First-principles data

DD-r²SCANH gives neutral V$_{\mathrm{S}}$ (site 4 of 8) in Mg$_{2}$CdZnS$_{4}$ (P3m1, no. 156) (48-atom cell) a calculated widest gap near the Fermi level of 3.044 eV and a calculated gap between filled and empty levels of 3.044 eV.
r²SCAN predicts that Co$_{\mathrm{Ni}}$ in Zr$_{5}$NiSb$_{3}$ (P6$_{3}$/mcm, no. 193) (1 in 4) has a lattice constant a of 8.614 Å, a lattice constant c of 5.788 Å, a mean distance from the doped site to its 8 nearest neighbours of 2.658 Å and a change in volume per atom of 0.060 %.
PBEsol predicts that TiVCrMn (F$\bar{4}$3m, no. 216) has a density of states within about 0.2 eV of the Fermi level of 1.053 states/eV per atom and a mean Fermi velocity of 3.999 10⁵ m/s.
PBEsol gives CoIn$_{3}$ (P4$_{2}$/mnm, no. 136) (remark: doubtful: the average over energy may be far from the value at the Fermi level itself, and can even change the other way) a density of states within about 0.4 eV of the Fermi level of 0.430 states/eV per atom.
revTPSS gives L12 Ni$_{3}$In a density of states within about 0.4 eV of the Fermi level of 0.935 states/eV per atom, a spin polarisation near the Fermi level of -35.58 % and a largest spin moment on one atom of 0.282 μB.
r²SCAN+D3(BJ) gives Cu$_{\mathrm{Mo}}$ in zirconium molybdate (P$\bar{3}$m1, no. 164) (25% Cu) a lattice constant a of 5.927 Å, a lattice constant c of 5.315 Å, a mean distance from the doped site to its 4 nearest neighbours of 1.792 Å and a change in volume per atom of -5.913 %.
PBEsol gives C$_{\mathrm{N}}$ in Hf$_{2}$ZrAgN (P2/m, no. 10) (1 in 6) a substitution energy of 2.06 eV.
r²SCAN+D3(BJ) gives neutral Te$_{\mathrm{S}}$ (site 6 of 6) in Hf$_{3}$Zr$_{2}$S$_{6}$Te$_{4}$ (P1, no. 1) (30-atom cell) a density of states within about 0.4 eV of the Fermi level of 0.189 states/eV per atom.
HSE06 predicts that La$_{4}$Cd$_{2}$Zn$_{2}$SbP$_{3}$O$_{4}$ (Fmm2, no. 42) has a calculated band gap of 1.52 eV.
PBEsol gives Nb substituting for Ti in TiAl3 (C2/m) (1 in 9) (remark: doubtful: it relaxed to a cell whose proportions differ from the given one's by over 8%) a substitution energy of 0.20 eV.
HSE06 gives the Ta$_{2}$Mo(11$\bar{2}$0) surface (P$\bar{3}$m1, no. 164) (9.1 Å film) a work function of 4.76 eV.
r²SCAN gives the ThAu$_{2}$In(110) surface (Fm$\bar{3}$m, no. 225) (12.5 Å film) a surface energy of 1.05 J/m².